The (010) surface of Pd4AuIn (space group C2/m) (7.8 Å film) was studied in r²SCAN+SOC (remark: doubtful: it includes the strain energy of another functional's geometry), where its surface energy equals 1.55 J/m².